Crystal, Space group, Case, Method, Remark, Result
Ta3Nb4N7, I4/mmm, "Bi_Nb defect (site 1 of 2), 12.5% Bi", r²SCAN-L, -, density of states within about 0.4 eV of the Fermi level 0.421 states/eV per atom
Ca5Si2Bi, Fmmm, "neutral Bi_Ca defect (9-fold site), 32-atom cell", PBEsol, -, density of states within about 0.4 eV of the Fermi level 0.358 states/eV per atom
PtNi2Si3, R3m, -, LDA, -, density of states within about 0.4 eV of the Fermi level 0.413 states/eV per atom
rock-salt TaC, -, -, r2SCAN, -, density of states within about 0.4 eV of the Fermi level 0.296 states/eV per atom
Sn5Ge7, P-4m2, "In_Ge defect (site 4 of 4), 1 in 14", PBEsol, -, density of states within about 0.4 eV of the Fermi level 0.161 states/eV per atom
Au3Sn2Bi2, C2/m, -, HSE06, -, density of states within about 0.4 eV of the Fermi level 0.336 states/eV per atom
Ni5InTe, P4/mmm, "neutral Ni_Te defect, 28-atom cell", WC, -, density of states within about 0.4 eV of the Fermi level 1.102 states/eV per atom; spin polarisation near the Fermi level -7.95 %; net spin moment of the cell 0.815 μB; largest spin moment on one atom 0.365 μB
Ti2Ta2AlC3, P3m1, "O_C defect (site 4 of 6), 4.17% O", HSE06, -, density of states within about 0.4 eV of the Fermi level 0.244 states/eV per atom
γ-MoC, -, "Sn_Mo defect, 1 in 18", HSE06, -, density of states within about 0.4 eV of the Fermi level 0.201 states/eV per atom
TlCr3Se5, P-1, "Mn_Cr defect (site 3 of 4), 1 in 12", r2SCAN, -, density of states within about 0.4 eV of the Fermi level 0.162 states/eV per atom; spin polarisation near the Fermi level 93.72 %; net spin moment of the cell 37 μB; largest spin moment on one atom 3.915 μB
Y2Cu3Zn4Al, P-4m2, "neutral Al_i defect, 40-atom cell", HSE06, -, density of states within about 0.4 eV of the Fermi level 0.412 states/eV per atom
Ti5NbC3, C2/m, -, r2SCAN, -, density of states within about 0.4 eV of the Fermi level 0.559 states/eV per atom
Sc4TiN4, I4/m, -, HSE06, -, density of states within about 0.4 eV of the Fermi level 0.356 states/eV per atom
La3AlTl3Sn2, Cm, -, r2SCAN, -, density of states within about 0.4 eV of the Fermi level 0.334 states/eV per atom; energy of mixing from La3Tl4Sn2 and La3Al4Sn2 in the C2/m structure 27.57 meV/atom
MgTiIrRh, F-43m, "Fe substituting for Rh, 1 in 8", r²SCAN+SOC, doubtful, density of states within about 0.4 eV of the Fermi level 0.252 states/eV per atom
Au3Sn2Sb2, C2/m, "Ag_Au defect (7-fold site), 1 in 12", PBEsol, -, density of states within about 0.4 eV of the Fermi level 0.418 states/eV per atom